formula, symmetry, functional, D(E) averaged from about 0.2 eV below to about 0.2 eV above E_F [states/eV per atom], Fermi velocity averaged over the Fermi surface [10⁵ m/s]
PdNiCuSn, Pmmm, N12, 0.444, 5.847